Calculated properties

In in place of Si at the interface of SiO2 on Si(001), rough model, 1.69×10¹⁴ per cm² / r2SCAN (remark: includes band bending; an idealized interface; this method failed its lab check) / upward shift of the SiO2 band edges relative to silicon caused by the dopant: 0.10 eV